zincblende Ge0.5Si0.5, Ta_Ge center, ordered structure, charge state -1, 2 unpaired electrons | DFT (PBEsol) (remark: from a small supercell, whose images affect the defect strongly) | distance from Ta to Si (the 4 nearest Si): 2.47 Å | stretching force constant between Ta and Si (the 4 nearest Si): 10.2 eV/Å²